DFT results

| crystal | method | S(products) − S(reactants) at 298 K and 1 bar [J/(mol K)] | ΔZPE of reaction [kJ/mol] |
|---|---|---|---|
| gas-phase abstraction pathway from Nb(CH₃O)₅ + NH₂ to Nb(CH₃O)₄(HCHO) + NH₃ | ωB97X-D3(BJ) | 7.4 | 1.2 |